## (1 0 0)-oriented LaAlTe₃ surface in I4̄m2, 6.6 Å thick layer
PBE+D3(BJ) results
work function: 3.93 eV

## BaSrZr₂O₆ in I4mm
MACE-MPA-0+D3(BJ) (machine-learned potential) results
highest zone-centre vibration of the computed cell: 797.9 cm⁻¹